First-principles data

Mg3ZnO4 (I4/mmm), (100) surface, 8.5 Å film by HSE06@PBE → E_vac − E_CBM 2.2 eV
monoclinic KO3Cl, (010) surface plane, 8.4 Å thick by PBEsol → E_vac − E_CBM 1.6 eV